Formula  Functional  Remark  Reaction energy (each species adsorbed separately) [eV]
the reaction Al(CH3)F* → Al(CH3)* + F* on Al-terminated D023-ZrAl3(110)  RPBE//rev-vdW-DF2  this method puts whole depositions too far uphill  0.15